Simulation summary

K2CeSc2Se6 (C2/m) by r²SCAN+rVV10 shifted to the HSE06 gap => refractive index n for 589 nm light polarised normal to (001) 2.35, b-axis refractive index at 589 nm 2.90, refractive index along the a axis at 589 nm 2.92